Simulation summary

## Cu4Ca3Si2 [C2/m]
r²SCAN results
a: 10.84 angstrom
b: 4.053 angstrom
lattice parameter c: 8.579 angstrom
density ρ: 4.075 g/cc
mean NN distance: 2.562 angstrom
interaxial angle β in the conventional cell: 111.4 °

## orthorhombic AgCNS [Pnnm], Sn_S, substituted fraction x = 1/8
r²SCAN results
a: 7.006 angstrom
b: 11.46 angstrom
lattice parameter c: 4.117 angstrom
mean distance between the dopant and the closest atom: 2.192 angstrom
per-atom volume change ΔV/V_0: 1.901 %

## Mg4PdAg2Sn [C2/m]
PBEsol results
a: 8.049 angstrom
b: 4.681 angstrom
lattice parameter c: 8.209 angstrom
density ρ: 6.098 g/cc
mean NN distance: 2.746 angstrom
average distance from Sn to its 14 nearest neighbors: 3.133 angstrom

## Bi2Pt3Se2 [I213], Sn_Pt, substituted fraction x = 1/12
r²SCAN results
a: 8.693 angstrom
average of the 2 shortest interatomic distances from the doping site: 2.768 angstrom
per-atom volume change ΔV/V_0: 3.005 %

## GeBi2Se4 [R-3m], Mg_Bi, substituted fraction x = 1/8
r²SCAN+rVV10 results
a: 4.061 angstrom
lattice parameter c: 38.76 angstrom
average of the 6 shortest interatomic distances from the doping site: 2.793 angstrom
per-atom volume change ΔV/V_0: -2.507 %

## AlIr2NbSr [I-4m2], Zr_Nb, substituted fraction x = 1/5
r²SCAN results
a: 4.261 angstrom
lattice parameter c: 11.16 angstrom
average of the 4 shortest interatomic distances from the doping site: 2.656 angstrom
per-atom volume change ΔV/V_0: 0.901 %

## Ba4As2ClI [P2/m], S_Cl, substituted fraction x = 1/4
HSE06 results
a: 8.371 angstrom
b: 4.726 angstrom
lattice parameter c: 8.436 angstrom
average of the 6 shortest interatomic distances from the doping site: 3.362 angstrom
per-atom volume change ΔV/V_0: -1.129 %

## PbMgKCs [Pm], Sb_Pb, substituted fraction x = 1/12
r²SCAN results
a: 7.421 angstrom
b: 6.715 angstrom
lattice parameter c: 7.393 angstrom
average of the 2 shortest interatomic distances from the doping site: 2.796 angstrom
per-atom volume change ΔV/V_0: -0.686 %

## Sn7Co3 [Im-3m], Ga_Sn (7-fold site), substituted fraction x = 1/28
r²SCAN results
a: 9.134 angstrom
average of the 7 shortest interatomic distances from the doping site: 2.744 angstrom
per-atom volume change ΔV/V_0: -1.070 %

## WK2O3S [P-1], Ta_W, substituted fraction x = 1/4
HSE06 results
a: 13.15 angstrom
b: 6.215 angstrom
lattice parameter c: 7.754 angstrom
average of the 3 shortest interatomic distances from the doping site: 1.814 angstrom
per-atom volume change ΔV/V_0: 0.224 %

## WNbTa2C3 [R3m]
r²SCAN results
a: 3.105 angstrom
lattice parameter c: 30.25 angstrom
density ρ: 13.30 g/cc
mean NN distance: 2.174 angstrom
minimum atomic pair distance r_min: 2.093 angstrom

## Ti3Au5 [P4/mmm], Nb substituting for Ti (next to 10 Au), 8.33% Nb
r²SCAN results
a: 3.438 angstrom
lattice parameter c: 11.53 angstrom
average of the 10 shortest interatomic distances from the doping site: 2.846 angstrom
per-atom volume change ΔV/V_0: 0.401 %

## TiNi [P4/nmm]
r²SCAN results
a: 3.087 angstrom
lattice parameter c: 5.643 angstrom
density ρ: 6.580 g/cc
mean NN distance: 2.482 angstrom
average distance from Ti to its 14 nearest neighbors: 2.812 angstrom
measured: TiNi (phase not stated): density 6450 kg/m³

## Al2Co2RhIrTi2 [P-4m2], Nb_Ti, substituted fraction x = 1/8
r²SCAN results
a: 4.244 angstrom
lattice parameter c: 5.998 angstrom
average of the 8 shortest interatomic distances from the doping site: 2.613 angstrom
per-atom volume change ΔV/V_0: 0.964 %

## SnSrSeTe [Pmm2]
r²SCAN results
a: 4.470 angstrom
b: 6.365 angstrom
lattice parameter c: 4.764 angstrom

## SnGeO4 [C2/m]
HSE06 results
a: 14.04 angstrom
b: 3.030 angstrom
lattice parameter c: 10.10 angstrom